Computed values

* m-HfO$_2$ (100) slab in vacuum (P21/c, 6 cation layers), surface substitution 3 O → 2 N, coverage 1 per 27 Å² on each side: r²SCAN+rVV10 (remark: not checked against measurements) mean bond length of N bound to 4 cations (at the face with the higher vacuum level) 2.13 Å, mean Bader charge of N bound to 4 cations (at the face with the higher vacuum level) -1.70 e, mean bond length of O bound to 2 cations (at the face with the higher vacuum level) 2.02 Å, mean Bader charge of O bound to 2 cations (at the face with the higher vacuum level) -1.29 e, mean bond length of O bound to 4 cations (at the face with the higher vacuum level) 2.20 Å, mean Bader charge of O bound to 4 cations (at the face with the higher vacuum level) -1.37 e